Calculated properties

Task: estimate the DFT (PBEsol) result for HfCr5Ga2 in P-4m2.
Answer: volume 12.9 Å³/atom

Q: What does r2SCAN meta-GGA give for LuCoPO in P4/nmm ((001)-plane biaxial strain: -0.75%)?
A: The volume is 13.7 Å³/atom.

Task: estimate the HISS result for Co2HfSi2 in I4/mmm.
Answer: volume 12.8 Å³/atom

Task: estimate the mBEEF result for Ti3Rh2CoAl3 in P-62m.
Answer: volume 14.4 Å³/atom

Q: What does WC give for Mg2WRh3 in P4/mmm?
A: The volume is 14.8 Å³/atom.

Q: What does r2SCAN meta-GGA give for NaTlTeSe4 in Cm?
A: The volume is 28.9 Å³/atom.

Task: estimate the SevenNet-l3i5 (machine-learned potential) result for TiSiC2 in R3m ((0001)-plane biaxial strain: +2%).
Answer: volume 12.0 Å³/atom

Task: estimate the SG4 result for PtAg3 in Pm-3m.
Answer: volume 16.1 Å³/atom